According to DFT (r2SCAN), Sr on the Cs site in Cs2RuCl6 (cesium ruthenium chloride) (No. 225) (1 of 8 replaced) has an a-axis length of 10.21 Å, a doped-site bond distance d_avg, averaged over the 12 nearest neighbours of 3.454 Å and a relative change in volume per atom of -2.171 %.